Simulation summary

## m-HfO2(-111), clean before modification, with 5.3 O nm⁻² converted to 2 Br each, reaction O(surface) + 2 HBr(g) → 2 Br(surface) + H2O(g), 1.31 nm² cell
HSE06//r2SCAN+rVV10 results
remark: not checked against measurements; a rebuilt layer, which a real surface needn't reach
integral reaction energy at this coverage, averaged from zero coverage: -0.67 eV
mean differential reaction energy over the coverage step from 3.1 per nm² to this coverage: 0.34 eV

## Cl-saturated Si(111) (one Cl bonded to each top Si atom) after 6.9 Cl per nm² has been adsorbed, reaction Cl(g) → Cl(surface), 1.15 nm² cell
r2SCAN+rVV10 results
remark: this method missed its lab check on metals; a rebuilt layer, which a real surface needn't reach
integral reaction energy at this coverage, averaged from zero coverage: -2.57 eV

## rearranged form of bare β-Si3N4(0001), after replacing 0.7 N per nm² by 3 Cl each, reaction N(surface) + 3 HCl(g) → 3 Cl(surface) + NH3(g), 1.50 nm² cell
(RPA+rSE)@PBEsol//r2SCAN+rVV10 results
remark: not checked against measurements; a rebuilt layer, which a real surface needn't reach; its edge-sharing tetrahedra may be unusually reactive
integral reaction energy at this coverage, averaged from zero coverage: -6.12 eV

## O adsorbed on clean Al(100), coverage 6.3 nm⁻², reaction 1/2 O2(g) → O(surface), 1.27 nm² cell
rev-vdW-DF2//r2SCAN+rVV10 results
remark: r2SCAN+rVV10 missed its lab check; a rebuilt layer, which a real surface needn't reach
integral reaction energy at this coverage, averaged from zero coverage: -4.71 eV
mean differential reaction energy over the coverage step from 3.1 per nm² to this coverage: -4.84 eV

## Br adsorbed on clean Cu(110), coverage 1.4 nm⁻², reaction HBr(g) → Br(surface) + 1/2 H2(g), 0.72 nm² cell
rev-vdW-DF2//r2SCAN+rVV10 results
remark: r2SCAN+rVV10 missed its lab check
integral reaction energy at this coverage, averaged from zero coverage: -1.56 eV

## Cl adsorbed on clean AlN(10-10), coverage 13.0 nm⁻², reaction HCl(g) → Cl(surface) + 1/2 H2(g), 0.93 nm² cell
HSE06//r2SCAN+rVV10 results
remark: not checked against measurements; a rebuilt layer, which a real surface needn't reach
integral reaction energy at this coverage, averaged from zero coverage: -0.09 eV

## Si0.5Ge0.5(100)-(2×1), with one H on each dimer atom, after adsorbing 2.4 HCl per nm², reaction HCl(g) → HCl(surface, split or whole), 1.23 nm² cell
(RPA+rSE)@PBEsol//r2SCAN+rVV10 results
remark: r2SCAN+rVV10 missed its lab check on metals; a rebuilt layer, which a real surface needn't reach; one random arrangement of the alloy
integral reaction energy at this coverage, averaged from zero coverage: -0.90 eV